Calculated properties

Crystal, Case, Theory, Remark, "log₁₀ of the net reaction rate per surface site (s⁻¹) at 250 °C, side reactions ignored", "log₁₀ of the net reaction rate per surface site (s⁻¹) at 400 °C, side reactions ignored", "log₁₀ of the net reaction rate per surface site (s⁻¹) at 550 °C, side reactions ignored"
amorphous SiO2 film surface with an areal OH density of 4.1/nm², "reaction [C2H3O2]* + WF6 → F* + [C2H3O2]WF5 at a full inhibitor layer of acetic acid (bound by AcOH + OH* → C2H3O2* + H2O; 3.4 per nm²), 1.45 nm² surface unit cell, gas-phase pressure of 10 Pa", transition-state theory on rev-vdW-DF2//r²SCAN+rVV10, not checked against measurements; an unconfirmed saddle; one patch of a glass that a learned potential made; the slab has a lower form; with estimated vibrations, -12.3, -9.8, -8.2